Simulation summary

[r2SCAN] MgSiSbP (I212121): mean atomic volume = 25.0 Å^3/atom
[r2SCAN] HfP₄O₁₂ (Pbcn): mean atomic volume = 14.2 Å^3/atom
[r2SCAN] IrYLa₄Sb₂ (Pnma): mean atomic volume = 30.5 Å^3/atom
[r2SCAN+rVV10] SnY₁₂Si₄S₂₈ (P1): mean atomic volume = 21.1 Å^3/atom